First-principles data

crystal  symmetry  functional  4d-projected electron count per Nb site in the occupied bands  mean energy of the filled niobium 4d states measured from the Fermi level [eV]  4s-projected electron count per Ga site in the occupied bands  mean energy of the filled gallium 4s states measured from the Fermi level [eV]  4p-projected electron count per Ga site in the occupied bands  mean energy of the filled gallium 4p states measured from the Fermi level [eV]
Nb5GaAs2  I4/mcm  DFT (r2SCAN)  4.3  -2.50  1.0  -7.60  2.3  -3.46